First-principles data

AlMo4 in I4/m
functional: EAM (force field)
bulk modulus: 180 GPa

rhombohedral Pb<sub>3</sub>Zn<sub>2</sub>S<sub>5</sub> in R-3m
functional: PET-OMAD-S (machine-learned potential)
bulk modulus: 69 GPa

VWGe2Si2 in P4mm
functional: GGA-PBEsol
bulk modulus: 185 GPa

cubic Mg<sub>3</sub>ZnSe<sub>4</sub> in P-43m
functional: PET-OMat-S (machine-learned potential)
bulk modulus: 47 GPa

rhombohedral SrNiBr<sub>6</sub> in R-3m
functional: PET-MAD-S 1.6 (machine-learned potential)
bulk modulus: 17 GPa

orthorhombic HfTi<sub>2</sub>Sn in Pmmm
functional: GGA-PBEsol
bulk modulus: 117 GPa

cubic Fr<sub>2</sub>TlInCl<sub>6</sub> in Fm-3m
functional: PET-MAD-S 1.6+D3(BJ) (machine-learned potential)
bulk modulus: 23 GPa

rhombohedral MgLu<sub>2</sub>HfO<sub>6</sub> in R3
functional: MACE-MPA-0 (machine-learned potential)
bulk modulus: 143 GPa